Ti3ZnN (space group Pm-3m)
functional: DFT-r2SCAN
compression modulus: 174 GPa